Calculated properties

DFT-PBEsol run on CoAl7 in P2/m, (110) surface, 4.8 Å film finished: surface energy = 0.85 J/m2
DFT (LDA) run on Mg4I5Br3 in Cm, no. 8, 2D sheet, 2 layers finished: electron affinity χ = 3.06 eV
DFT-PBE run on Ge3Sn2SiN8 in Pm, no. 6 finished: mean atomic volume = 13.7 A^3/atom
rSCAN run on GaAlIn10Te12, 2D sheet (remark: doubtful) finished: ionisation energy = 5.62 eV